monoclinic hafnium(IV) oxide, Ir(i) defect, net magnetization 1 μB (q = +4), 0 μB (q = +3); HISS (remark: an unsure charge correction; the host also self-traps holes; such barriers missed their lab check, and real ones can be far lower); classical hole capture barrier at charge +3 from the configuration coordinate diagram 0.02 eV; Marcus activation energy for hole capture by the defect in charge state +3 0.02 eV
low quartz (silicon(IV) oxide), V(Si) defect, spin-polarized, total moment 0 μB at charge state 0 and 1 μB at charge state -1, not the lowest-energy structure but a metastable one at charge state -1; HISS (remark: a lower electronic state was found; one charge is never the lowest (negative U); one vibration describes it poorly; such barriers missed their lab check, and real ones can be far lower); classical hole capture barrier at charge -1 from the configuration coordinate diagram 0.23 eV